First-principles data

| Compound | Space group | Case | Method | Remark | Surface energy per unit area [J/m2] |
|---|---|---|---|---|---|
| YPtZnAl2 intermetallic | I4mm | (100) facet, 8.2-Å-thick slab | PET-MAD-S 1.6 (machine-learned potential) | - | 1.51 |
| (010) ZrRb2Cl4Br2 surface | C2/m | 3.6-Å-thick slab | HSEsol | doubtful: it includes the strain energy of another functional's geometry | 0.09 |